| Crystal | Symmetry | Theory | Remark | Formation energy [eV per atom] |
|---|---|---|---|---|
| Ga2SbBi | I-42d | DFT (PBEsol) | - | -0.05 |
| RuIr intermetallic | P-3m1 | WC | doubtful: it includes the strain energy of another functional's geometry | -0.02 |
| MoOBrCl3 | P1 | TM | doubtful: it includes the strain energy of another functional's geometry | -1.13 |
| V6MoMn intermetallic | Cmmm | SevenNet-0 (machine-learned potential) | - | -0.09 |